DFT results

According to LDA, an ultrathin sheet of Ni₅GeS₂ (I4/mmm) (number of layers: 2) has an electron work function of 5.3 eV.

According to optB88-vdW, the (1 1 0) surface of Ti₂MoSb (P4/mmm) (9.6 Å thick film) has an electron work function of 4.6 eV.